Calculations on FeSc<sub>3</sub> (Cmcm) with r²SCAN yield a Curie–Weiss θ of 116 K, a total magnon bandwidth W<sub>mag</sub> of 309 meV and a maximum magnon velocity of 80 km s⁻¹.
Calculations on MoFeAl2 (P4/mmm) with r²SCAN (remark: With all its spins parallel, the crystal lies 38 meV per spin above this order in r2SCAN, which is far more than in the model. So its spins don't follow the model, and none of these values can be relied on) yield a Curie–Weiss θ of 3110 K.
With r²SCAN, we obtain for MnRhV<sub>6</sub> (Amm2) a Curie–Weiss θ of -1510 K.
Calculations on manganese (Mn) (P4<sub>1</sub>32) with r²SCAN yield a Curie–Weiss θ of -2230 K.
With r²SCAN+U, we obtain for CuEuGa<sub>3</sub> (I4mm) a Curie–Weiss θ of -31 K.
Calculations on EuCu2Ge2 (I4/mmm) with r²SCAN+U yield a Curie–Weiss θ of -39 K. As measured, EuCu2Ge2 (I4/mmm) has a Curie-Weiss temperature of -20 K.
Calculations on EuLiO<sub>9</sub>P<sub>3</sub> (P-1) with r²SCAN+U yield a Curie–Weiss θ of -0.091 K.
With r²SCAN, we obtain for ClCu<sub>6</sub>InO<sub>8</sub> (Fm-3m) a Curie–Weiss θ of 87 K.
With r²SCAN+U, we obtain for europium thiosilicate (Eu<sub>2</sub>SiS<sub>4</sub>) (P2<sub>1</sub>/m) a Curie–Weiss θ of 1.2 K.
With r²SCAN, we obtain for NbCoP (Pnma) a Curie–Weiss θ of 379 K.
Calculations on ClEu<sub>2</sub>H<sub>3</sub> (P-3m1) with r²SCAN+U yield a Curie–Weiss θ of 18 K.
Calculations on CdEuPd (Pnma) with r²SCAN+U yield a Curie–Weiss θ of 24 K.
Calculations on EuLiPS<sub>4</sub> (I4<sub>1</sub>/acd) with r²SCAN+U yield a Curie–Weiss θ of -0.91 K.
Calculations on NbSe<sub>4</sub>V<sub>2</sub> (C2/m) with r²SCAN (remark: With all its spins parallel, the crystal lies 76 meV per spin above this order in r2SCAN, which is far more than in the model. So its spins don't follow the model, and none of these values can be relied on) yield a Curie–Weiss θ of 3.0 K.
With r²SCAN, we obtain for CuNi3O6 (Cmmm) a Curie–Weiss θ of -113 K.
Calculations on CaInIrO<sub>6</sub> (P-31c) with r²SCAN yield a Curie–Weiss θ of 61 K.